Computed values

HSEsol predicts that Cs2CuCl4 (Pnma) (remark: from a calculation that gave no moduli) has a single-crystal elastic constant C11 of 21.3 GPa, a single-crystal elastic constant C12 of 6.8 GPa, a single-crystal elastic constant C13 of 11.2 GPa, a single-crystal elastic constant C33 of 21.6 GPa, a single-crystal elastic constant C44 of -1.4 GPa and a single-crystal elastic constant C66 of 2.7 GPa. In experiments on BaO (Fm-3m), the C11 is 121 GPa (rocksalt), the C12 is 49 GPa and the C44 is 35.5 GPa (single crystal, 293 K, ultrasonic). DFT (r2SCAN) predicts that rock-salt BaO (Fm-3m) has a single-crystal elastic constant C11 of 131 GPa, a single-crystal elastic constant C12 of 48.1 GPa, a single-crystal elastic constant C13 of 48.1 GPa, a single-crystal elastic constant C33 of 131 GPa, a single-crystal elastic constant C44 of 34.6 GPa and a single-crystal elastic constant C66 of 34.6 GPa. r²SCAN+rVV10 gives monoclinic B4C (boron carbide) (Cm, No. 8) (remark: in the model cell's axes, which needn't be the real crystal's) a single-crystal elastic constant C11 of 522 GPa, a single-crystal elastic constant C12 of 99.4 GPa, a single-crystal elastic constant C13 of 93.8 GPa, a single-crystal elastic constant C33 of 578 GPa, a single-crystal elastic constant C44 of 215 GPa and a single-crystal elastic constant C66 of 197 GPa. BEEF-vdW gives bismuthinite (bismuth sulfide) (Pnma, No. 62) (remark: from a calculation that gave no moduli) a single-crystal elastic constant C11 of 19.4 GPa, a single-crystal elastic constant C12 of 11.6 GPa, a single-crystal elastic constant C13 of 10.3 GPa, a single-crystal elastic constant C33 of 47.1 GPa, a single-crystal elastic constant C44 of 24.4 GPa and a single-crystal elastic constant C66 of -0.8 GPa. r²SCAN+D4 gives monoclinic Mg7Si4O14(OH)2 (C2, No. 5) (remark: in the model cell's axes, which needn't be the real crystal's) a single-crystal elastic constant C11 of 273 GPa, a single-crystal elastic constant C12 of 69.1 GPa, a single-crystal elastic constant C13 of 91.6 GPa, a single-crystal elastic constant C33 of 297 GPa, a single-crystal elastic constant C44 of 95.3 GPa and a single-crystal elastic constant C66 of 89.8 GPa. DFT (r2SCAN) predicts that BeAlSiO4(OH) (P21/c) has a single-crystal elastic constant C11 of 298 GPa, a single-crystal elastic constant C12 of 87.4 GPa, a single-crystal elastic constant C13 of 105 GPa, a single-crystal elastic constant C33 of 327 GPa, a single-crystal elastic constant C44 of 108 GPa and a single-crystal elastic constant C66 of 82.9 GPa. rev-vdW-DF2 gives orthorhombic Re3B (Cmcm, No. 63) (remark: from a calculation that gave no moduli) a single-crystal elastic constant C11 of 598 GPa, a single-crystal elastic constant C12 of 271 GPa, a single-crystal elastic constant C13 of 266 GPa, a single-crystal elastic constant C33 of 561 GPa, a single-crystal elastic constant C44 of -53.1 GPa and a single-crystal elastic constant C66 of 235 GPa. revPBE gives β-K2SO4-type thallium selenate (remark: it relaxed far from the starting structure; from a calculation that gave no moduli) a single-crystal elastic constant C11 of 8.9 GPa, a single-crystal elastic constant C12 of 2.2 GPa, a single-crystal elastic constant C13 of 0.3 GPa, a single-crystal elastic constant C33 of 0.2 GPa, a single-crystal elastic constant C44 of 0.0 GPa and a single-crystal elastic constant C66 of -1.9 GPa.